When diamond (Fd-3m) with 3.12% of the C atoms replaced by As (5.5×10²¹ cm⁻³) (periodically repeated neutral dopants, lattice constants fixed at the undoped r2SCAN values, no SOC) is calculated with LAK on r2SCAN geometries (remark: not checked against measurements), the Fermi energy measured from the bottom of the conduction band for rigid filling of the undoped host bands with as many electrons is 0.633 eV and the DOS at the Fermi level in the rigid-band approximation (undoped host, same electron density) is 1.5e+22 per eV per cm³.